r2SCAN+rVV10 gives a surface Al atom (bonded to 6 Ru and 2 Al, and to Mo of the adsorbate; 0.3 Å below the adsorbate-free surface's top heavy atom) beside intact adsorbed MoCl5 on bare RuAl(110) surface (at a coverage of 1.00/nm²) (remark: at best metastable, as a reacted form is lower) a shortest Al-Ru bond distance of 2.40 angstrom, a maximum Al–Ru bond length of 2.58 angstrom, a d(Al–Al) of 2.76 angstrom and a surface–adsorbate Al–Mo bond length of 2.58 angstrom.